First-principles data

## 4H-aluminum nitride, N_Al, site 2a at 0 0 0
HSE results
remark: further charges may be stable
transition level above valence band (-1/-2): 3.93 eV
transition level below conduction band (-1/-2): 1.38 eV

## Mg2Ge3O8 (C2/m), O vacancy, site 8j at 0.11 0.23 0.87
HSE results
transition level above valence band (+2/0): 3.34 eV
transition level below conduction band (+2/0): 1.98 eV

## zinc oxysulfate (P2₁/m), F_O, site 2e at 0.13 0.25 0.01
HSE results
transition level above valence band (+1/-1): 4.35 eV
transition level below conduction band (+1/-1): 1.27 eV

## HgCd₂S₃ (Cc), S_Hg
HSE results
remark: further charges may be stable
transition level above valence band (+2/+1): 0.11 eV
transition level below conduction band (+2/+1): 1.41 eV
transition level above valence band (+1/0): 0.80 eV
transition level below conduction band (+1/0): 0.72 eV

## Zn₂MoO₄(TeO₃) (P2₁), Hᵢ
r2SCAN with HSE06 band edges results
transition level above valence band (+1/0): 3.47 eV
transition level below conduction band (+1/0): 1.33 eV

## ordered ZnTe₀.₅Se₀.₅ (Cm), V_Se, site 2a at 0.93 0 0.29
DD-RSH-CAM results
remark: further charges may be stable
transition level above valence band (+2/0): 1.05 eV
transition level below conduction band (+2/0): 1.54 eV
transition level above valence band (0/-2): 1.97 eV
transition level below conduction band (0/-2): 0.62 eV

## Hf₃GeO₈ (P-43m), N_O, site 4e at 0.2 0.2 0.2
r2SCAN with HSE06 band edges results
remark: further charges may be stable
transition level above valence band (+3/+2): 0.87 eV
transition level below conduction band (+3/+2): 5.24 eV
transition level above valence band (+2/+1): 1.50 eV
transition level below conduction band (+2/+1): 4.61 eV
transition level above valence band (+1/-1): 1.68 eV
transition level below conduction band (+1/-1): 4.42 eV

## beta-zirconium nitride bromide, Nᵢ
HSE results
transition level above valence band (+1/-1): 1.02 eV
transition level below conduction band (+1/-1): 1.34 eV
transition level above valence band (-1/-3): 2.18 eV
transition level below conduction band (-1/-3): 0.18 eV

## barium magnesium fluoride (Cmc2₁), Hᵢ
HSE results
transition level above valence band (+1/-1): 6.51 eV
transition level below conduction band (+1/-1): 2.81 eV

## M'-lutetium tantalate (P2/c), Lu_Ta
r2SCAN with HSE06 band edges results
remark: further charges may be stable
transition level above valence band (-1/-2): 1.75 eV
transition level below conduction band (-1/-2): 4.00 eV

## strontium yttrium tantalate (P2₁/c), V_O, site 4e at 0.18 0.02 0.27
DD-RSH-CAM results
remark: further charges may be stable
transition level above valence band (+2/+1): 4.44 eV
transition level below conduction band (+2/+1): 2.45 eV
transition level above valence band (+1/0): 5.37 eV
transition level below conduction band (+1/0): 1.52 eV

## K₄Na₂Si₆O₁₅ (C2/c), Mg_Na
r2SCAN with HSE06 band edges results
remark: further charges may be stable
transition level above valence band (+1/0): 5.78 eV
transition level below conduction band (+1/0): 0.21 eV

## HfSiO4 (I41/amd), F on O's site next to Si on Hf's site
r²SCAN results
transition level above valence band (+2/+1): -0.15 eV
transition level above valence band (+1/0): 3.72 eV
transition level above valence band (0/-1): 4.44 eV

## Ag2HgGeTe2S2 (C2), F on S's site
HSE results
transition level above valence band (+1/0): 0.86 eV
transition level below conduction band (+1/0): 0.00 eV

## 15R-ZnS (R3m), Cl on S's site, site 3a at 0 0 0.58
HSE results
remark: further charges may be stable
transition level above valence band (+1/-1): 3.38 eV
transition level below conduction band (+1/-1): 0.04 eV

## 4H-silicon carbide, pair made of an As dopant on a Si site and a vanadium dopant on a Si site
HSE results
transition level above valence band (+2/+1): 0.57 eV
transition level below conduction band (+2/+1): 2.57 eV
transition level above valence band (+1/0): 1.53 eV
transition level below conduction band (+1/0): 1.61 eV